DFT results

Within r2SCAN with HSE06 band edges, P-site As in Sr3P14 (space group P21/c) (site 4e, (x, y, z) = (0.43, 0.55, 0.82), μ limit with the lowest defect E_form) (remark: further charges may be stable) is found to have a defect formation enthalpy with the Fermi energy at midgap of 0.05 eV. Within DFT-HSE06, the (0 0 1) facet of CuTb2KS4 (space group Cmcm) (top layer a half-occupied layer of KCuS, then S, from the bulk band edges) (remark: 4f levels left out) is found to have an electron affinity of 3.41 eV. Within DFT-r2SCAN, the (10-11) surface of Ni3S2 (space group R32) (ending in NiS over Ni) is found to have a work function Φ of 4.65 eV. A vacancy on the S sublattice in P-MoCu2S4 (at the chemical potential limit most favorable to the defect) was studied in r2SCAN+rVV10 with HSE06 band edges, where its ΔE_f(q = +1) with the Fermi energy at the VBM equals 2.24 eV, its ΔE_f(q = 0) with the Fermi energy at the VBM equals 2.69 eV and its ΔE_f(q = -1) with the Fermi energy at the VBM equals 4.80 eV. Within DFT-HSE06, a vacancy on the Mg sublattice in CdMgSi2P4 (space group I-4) (remark: further charges may be stable) is found to have a (+3/+4) transition level above the valence band of 0.35 eV, a (+3/+4) transition level below the conduction band of 1.76 eV, a (0/+3) transition level above the valence band of 0.46 eV, a (0/+3) transition level below the conduction band of 1.65 eV, a (-1/0) acceptor level above the valence band of 0.60 eV and a (-1/0) acceptor level below the conduction band of 1.51 eV. Within DFT-r2SCAN, the (1 0 0) facet of Cr3S4-type Ti2FeS4 (space group C2/m) (top layer a half-occupied layer of Fe, then S) is found to have a work function Φ of 3.96 eV. W-site Nb in WO2Cl2 (space group Pmc21) was studied in r2SCAN+rVV10 with HSE06 band edges (remark: further charges may be stable), where its (-1/+1) transition level above the valence band equals 1.21 eV and its (-1/+1) transition level below the conduction band equals 1.98 eV. The (0001) facet of transjordanite (Ni2P) (top layer Ni3P, then Ni3P2) was studied in DFT-r2SCAN, where its work function Φ equals 4.73 eV.